{"compound": "wurtzite aluminum nitride", "space_group": "P63mc, hexagonal", "system": "substitutional Co on the Al site, charge +1, spin 5/2, about C3v symmetry, nucleus: N with 4 Al at 1.88 to 1.91 Å, 3.08 Å from the atom with the most spin", "method": "r2SCAN on HSE06 geometries", "CQ(¹⁴N) [MHz]": -0.02, "N↑ − N↓ in the atom's Voronoi cell [electrons]": 0.005}